DFT results

PET-MAD-S 1.6 (machine-learned potential) gives the (1 0 0) surface plane of Cu1 Ga1 Pd1 in I4mm, #107 (4.6 Å film) a surface energy of 1.59 J/m2.

r²SCAN predicts that Hf3N4 in C2/m has a theoretical smallest direct gap of 1.328 eV. As measured, Hf3N4 (cubic (c-Hf3N4), I-43d) has a band gap of 1.8 eV.

LDA gives the neutral selenium vacancy (V_Se) (next to 4 Ni) in Ga1 Ni5 Se8 in I-4m2, #119 (28-atom cell) a density of states within about 0.4 eV of the Fermi level of 0.659 states/eV per atom.

optB86b-vdW+SOC predicts that the (1 1 0) surface plane of Co1 Ge2 Ir1 in Fm-3m, #225 (8.5 Å film) has a net magnetic moment of 0.10 μB/atom.

HSE06 gives a nickel dopant on a silicon site (Ni_Si) in silicon monotelluride in R-3m, #166 (1 in 14) (remark: doubtful: it includes the strain energy of another functional's geometry) a substitution energy of 0.09 eV.

r²SCAN predicts that SrGaP in Pnma has a volume of 24.3 Å³/atom.

GGA-PBEsol gives Ag2 Co7 Cu1 in Amm2, #38 a density of states within about 0.4 eV of the Fermi level of 0.955 states/eV per atom, a spin polarisation near the Fermi level of -60.57 %, a largest spin moment on one atom of 1.641 μB and an energy of mixing from Co7Ag3 and Co7Cu3 in the Amm2 structure of -13.84 meV/atom.

PET-MAD-S 1.6 (machine-learned potential) predicts that a gold dopant on a zinc site (Au_Zn) in kesterite CZGS in I-4, #82 (1 in 4) has a substitution energy of 2.25 eV.

GGA-PBEsol gives Cd2 Ga1 Li1 S1 Se3 in Cm, #8 a formation energy of -0.75 eV/atom.

GGA-PBEsol gives Au1 Cu4 Sc5 in P4/mmm, #123 a bulk modulus of 101 GPa.

MACE-MPA-0 (machine-learned potential) gives Ge5 Mo3 Si1 in C2, #5 a transverse speed of sound in a polycrystal of 3.658 km/s and an elastic Debye temperature of 489.3 K.

r²SCAN gives Fe2 Ni3 Pt2 in I4/mmm, #139 a density of states within about 0.2 eV of the Fermi level of 0.960 states/eV per atom, a spin polarisation near the Fermi level of -66.45 % and a largest spin moment on one atom of 3.018 μB.